According to PET-OMat-S (machine-learned potential), Li3ErBi2 [P-3m1, no. 164] (remark: without LO-TO splitting) has a top optical phonon of 358 cm-1. According to r2SCAN meta-GGA, HfSnO4 [C2/c] (+1.5% biaxial strain in the (100) plane, other dimensions held) (remark: without LO-TO splitting) has a top optical phonon of 709 cm-1. At the WC level, TiIn3 [I4/mmm, no. 139] (remark: without LO-TO splitting) shows a top optical phonon of 197 cm-1. At the EAM (force field) level, TiAg2 [P4/nmm, no. 129] (remark: without LO-TO splitting) shows a top optical phonon of 257 cm-1. According to DFT (PBEsol), Mg2Sc [Fd-3m, no. 227] (remark: without LO-TO splitting) has a top optical phonon of 395 cm-1. According to PET-MAD-S 1.6+D3(BJ) (machine-learned potential), LiNa2CuO2 [I4/mmm, no. 139] (remark: without LO-TO splitting) has a top optical phonon of 828 cm-1. According to DFT (PBEsol), In5N2As3 [R3m] (at 3 GPa) (remark: without LO-TO splitting) has a top optical phonon of 521 cm-1. According to DFT (PBEsol), FrNa2AsO4 [I-42m, no. 121] (remark: without LO-TO splitting) has a top optical phonon of 762 cm-1.